Cu2ZnSiO2Se2 (Fmm2), at 8 GPa
functional: GGA-PBEsol
mean atomic volume: 14.2 Å3/atom

Be$_2$Mg$_3$Se$_2$Te$_3$ (R3m, #160), (0001)-plane biaxial strain: -2%
functional: SCAN+rVV10
mean atomic volume: 25.3 Å3/atom

Ca$_2$Au$_5$Al$_2$ (P4/mmm, #123), (100)-plane biaxial strain: +0.5%
functional: SevenNet-l3i5 (machine-learned potential)
mean atomic volume: 21.2 Å3/atom

carbon disulphide (Pa$\bar{3}$, #205)
functional: SevenNet-l3i5+D3(BJ) (machine-learned potential)
mean atomic volume: 25.8 Å3/atom

ZnN$_2$ (C2/m, #12)
functional: r²SCAN
mean atomic volume: 14.0 Å3/atom

HfSnO$_4$ (P$\bar{4}$m2, #115), pressurized to 12 GPa
functional: PET-MAD-S 1.6 (machine-learned potential)
mean atomic volume: 10.7 Å3/atom

SnGe$_3$Se$_4$ (Pmmm, #47)
functional: GGA-PBEsol
mean atomic volume: 22.7 Å3/atom

Ca$_2$LaInS$_4$ (P2/m, #10), (001)-plane biaxial strain: +2.4%
functional: PET-OMat-S (machine-learned potential)
mean atomic volume: 26.3 Å3/atom

Ta2Co2AlBi (I-42d)
functional: r²SCAN
mean atomic volume: 17.0 Å3/atom

MnNi$_5$ (P$\bar{6}$2m, #189), (0001)-plane biaxial strain: -2.25%
functional: HSE12s
remark: doubtful
mean atomic volume: 12.4 Å3/atom

SbAlBr6 (C2/m)
functional: vdW-DF-C09
mean atomic volume: 32.4 Å3/atom

xenon (Fm$\bar{3}$m, #225)
functional: PET-OMAD-S+D3(BJ) (machine-learned potential)
mean atomic volume: 55.1 Å3/atom